{"formula": "GaAl4N2As3", "sg": "R3m", "xc": "PET-OMat-S (machine-learned potential)", "elastic stiffness constant C44 [GPa]": 34.44, "Poisson's ratio (Hill)": 0.324, "Vickers hardness (empirical model) [GPa]": 4.980, "longitudinal sound velocity vl (polycrystalline) [km/s]": 5.671, "transverse sound velocity vt of the polycrystalline aggregate [km/s]": 2.891, "Debye temperature ΘD from the average sound velocity [K]": 367.2}
{"formula": "TiAg2Al5", "sg": "I4/mmm", "case": "on the lattice of TiCo2Al5", "xc": "MACE-MPA-0 (machine-learned potential)", "elastic stiffness constant C44 [GPa]": 113.8, "Poisson's ratio (Hill)": 0.337, "longitudinal sound velocity vl (polycrystalline) [km/s]": 7.471, "transverse sound velocity vt of the polycrystalline aggregate [km/s]": 3.706, "Debye temperature ΘD from the average sound velocity [K]": 516.6}